| Formula | System | Functional | Remark | QCC C_Q for In-115 [MHz] |
|---|---|---|---|---|
| low-density non-crystalline InGaZnO₄ (mass density 5.24 g/cm³) | In atom (bonded to 5 O; 3.43 Å from the defect) at an O vacancy (charge 0; the missing O was bonded to 2 In and 1 Ga; nearest metals In at 1.7 Å, In at 1.8 Å, Ga at 2.2 Å, Ga at 2.9 Å and In at 3.4 Å) | LAK on r2SCAN geometries | such values missed their lab check, which had only other elements; a learned potential made the glass | -375 |